1. MgAgAs-type LuAuSn: GGA-PBEsol cell length a 6.558 angstrom, ρ 11.56 g/cm3, nearest-neighbor distance averaged over all atoms 2.840 angstrom; vs measured: a = 6.565 Å (MgAgAs type)
2. LaLuAl$_2$O$_6$ [I-42m]: GGA-PBE cell length a 5.305 angstrom, lattice parameter c 7.581 angstrom, ρ 7.221 g/cm3, nearest-neighbor distance averaged over all atoms 2.007 angstrom
3. Zr5HfCN5 [P3m1]: GGA-PBEsol cell length a 3.232 angstrom, lattice parameter c 15.78 angstrom, ρ 8.340 g/cm3, nearest-neighbor distance averaged over all atoms 2.275 angstrom, minimum distance from Hf to its nearest neighbors 2.261 angstrom, d$_{max}$ from Hf to its first coordination shell 2.288 angstrom
4. NaLaZr$_2$O$_6$ [P4/mmm], at 2 gigapascals: GGA-PBE cell length a 4.089 angstrom, lattice parameter c 8.340 angstrom, ρ 5.244 g/cm3, nearest-neighbor distance averaged over all atoms 2.217 angstrom, minimum distance from La to its nearest neighbors 2.731 angstrom, d$_{max}$ from La to its first coordination shell 2.891 angstrom